Computed values

r2SCAN+rVV10 run on diamond(001)-2×1 with H on all other surface sites, reaction BH2* → BH* + H* (decomposition of an adsorbed fragment; the group's H moves to a surface C atom that is bonded to its site) at the two atoms of one dimer (C-BH2 and bare C), slab model with a 1.01 nm² lateral cell (remark: the surface rearranged as it relaxed) finished: Bader charge of the reacting C atom at the transition state = -0.19 e, Bader charge of the reacting B atom at the transition state = 1.62 e, Bader charge of the reacting H atom at the transition state = -0.35 e